{"formula": "triclinic Eu₂Mg₇F₁₈", "sg": "No. 2", "xc": "PBE+U", "calculated Eg sampled on the k-grid (possibly larger than the full-zone gap, set to 0 when less than 0.1 eV) [eV]": 3.21}
{"formula": "cubic TmAg₂In", "sg": "No. 225", "xc": "MACE-MPA-0 (machine-learned potential)", "bulk modulus [GPa]": 77}
{"formula": "β-Zn₂V₂O₇", "sg": "No. 12", "xc": "GW (G₀W₀@PBE)", "calculated band gap [eV]": 3.7}
{"formula": "tetragonal Si₅C", "sg": "No. 119", "xc": "r2SCAN meta-GGA", "mean atomic volume [Å^3/atom]": 16}